Simulation summary

Ir2 Ni1 Rh1 (P4/nmm) / r2SCAN meta-GGA (remark: the magnetic order is undecided) / largest local moment: 0.75 μB / magnetisation μ$_{0M}$: 0.29 T / abs(P(E$_F$)): 15 % / E(lowest non-FM order) − E(FM): 4 meV per magnetic atom